{"formula": "PbTe3", "sg": "P4/nmm", "case": "Bi replacing Pb, 1 of 8 replaced", "xc": "DFT-r2SCAN", "lattice constant a [Å]": 4.464, "lattice constant c [Å]": 13.61, "mean distance from the doped site to its 6 nearest neighbours [Å]": 3.154, "change in volume per atom [%]": 0.549}
{"formula": "ordered InP0.4As0.6", "sg": "I-4m2", "xc": "DFT-HSE06", "lattice constant a [Å]": 4.263, "lattice constant c [Å]": 30.08, "density [g/cm³]": 5.229, "mean distance to the nearest neighbour [Å]": 2.603, "shortest distance between two atoms [Å]": 2.574}